- Y2Pd2Ga (P4/mbm), (101) surface, 11.5 Å film: hybrid DFT (HSE06) DOS within ~0.2 eV of EF 0.483 states/eV per atom
- Ni2Se3S (C2/m, monoclinic), two-dimensional structure, 2 layers: r2SCAN+rVV10 DOS within ~0.2 eV of EF 0.465 states/eV per atom
- Ba2CaFeO6 (Fm-3m, cubic): DFT-PBEsol DOS within ~0.2 eV of EF 0.435 states/eV per atom, spin polarisation in the vicinity of the Fermi level -91.66 %, VRH shear modulus G 60.04 GPa, Young's modulus E in the Hill approximation 154.5 GPa, C11 230.3 GPa, C12 65.56 GPa
- (1 0 0) AuAsTe surface (C2/m, monoclinic), 11.8 Å film: MS0 DOS within ~0.2 eV of EF 0.449 states/eV per atom
- LaZn2GaAl, (100) film, about 10 Å thick ({100} on the underlying tetragonal axes), with Sn for the outermost Al: hybrid DFT (HSE06) DOS within ~0.2 eV of EF 0.379 states/eV per atom
- (0 0 1) ZrWSi surface (Pnma, orthorhombic), 8.2 Å film: DFT (LDA) DOS within ~0.2 eV of EF 0.717 states/eV per atom
- YZr2Ga, (110) thin film, about 8 Å thick (on the ordered crystal's own axes), with Hf for the outermost Zr: DFT-PBEsol DOS within ~0.2 eV of EF 1.164 states/eV per atom
- CaScCu2Ga2 (P-3m1, trigonal): vdW-DF DOS within ~0.2 eV of EF 0.484 states/eV per atom
- MgRuIn2 (Cmcm, orthorhombic): rev-vdW-DF2 DOS within ~0.2 eV of EF 0.312 states/eV per atom
- (0 1 0) Sc2NiAs surface (Amm2, orthorhombic), 3.7 Å film: DFT (LDA) DOS within ~0.2 eV of EF 1.179 states/eV per atom
- (11-20) BaRh2In surface (R-3m, rhombohedral), 11.5 Å film: optB88-vdW DOS within ~0.2 eV of EF 0.701 states/eV per atom
- (11-20) PdNi6 surface (R-3m, rhombohedral), 6.3 Å film: DFT-PBEsol DOS within ~0.2 eV of EF 1.714 states/eV per atom, spin polarisation in the vicinity of the Fermi level -77.50 %, maximum spin magnetic moment on a single atom 0.839 μB